Calculated properties

PW91 gives ordered ZrSi0.5Ge0.5 (#47) a density of states within about 0.2 eV of the Fermi level of 0.389 states/eV per atom.
GGA-PBEsol gives Mo5Ti (#123) (remark: doubtful: the k-mesh, or the interpolation on it, may be too coarse) a density of states within about 0.2 eV of the Fermi level of 0.547 states/eV per atom.
GGA-PBEsol gives RuCo2Si6 (P-3m1) (+3% uniaxial strain along [0001], other dimensions held) a density of states within about 0.2 eV of the Fermi level of 0.347 states/eV per atom, an energy relative to the unstrained cell of 9.343 meV/atom and a uniaxial stress, positive in tension of 6.657 GPa.
GGA-PBEsol predicts that NbAg (Pmma) has a density of states within about 0.2 eV of the Fermi level of 0.609 states/eV per atom and a mean Fermi velocity of 5.091 10⁵ m/s.
vdW-DF-cx predicts that Pt2Se4Te2V (#164) (under 6 GPa pressure) has a density of states within about 0.2 eV of the Fermi level of 0.454 states/eV per atom, a spin polarisation near the Fermi level of 67.76 % and a largest spin moment on one atom of 1.679 μB.
GGA-PBE gives AgBiIn2 (#123) (remark: doubtful) a density of states within about 0.2 eV of the Fermi level of 0.444 states/eV per atom and a mean Fermi velocity of 9.409 10⁵ m/s.
GGA-PBE gives Mo2P4TaW (#8) ((100) in-plane biaxial strain of -1%) a density of states within about 0.2 eV of the Fermi level of 0.492 states/eV per atom, an energy relative to the unstrained cell of 4.587 meV/atom and a mean in-plane stress, positive in tension of -4.926 GPa.
revPBE gives a two-dimensional (2D) nanosheet of HfSrTe6 (in-plane strain: +4%, biaxial) a density of states within about 0.2 eV of the Fermi level of 0.481 states/eV per atom.
LAK predicts that AlMoTi (#216) has a density of states within about 0.2 eV of the Fermi level of 1.483 states/eV per atom and a mean Fermi velocity of 2.041 10⁵ m/s.
SCAN gives Au3Ge (#225) (under 15 GPa pressure) a density of states within about 0.2 eV of the Fermi level of 0.154 states/eV per atom and a mean Fermi velocity of 13.63 10⁵ m/s.
WC predicts that ordered Zr0.5Ti0.5Si (#47) has a density of states within about 0.2 eV of the Fermi level of 0.522 states/eV per atom and a mean Fermi velocity of 4.406 10⁵ m/s.
r²SCAN predicts that Sn2PbSi (R3m) (+2% uniaxial strain along [0001]) has a density of states within about 0.2 eV of the Fermi level of 0.102 states/eV per atom, an energy relative to the unstrained cell of 3.162 meV/atom and a uniaxial stress, positive in tension of 1.544 GPa.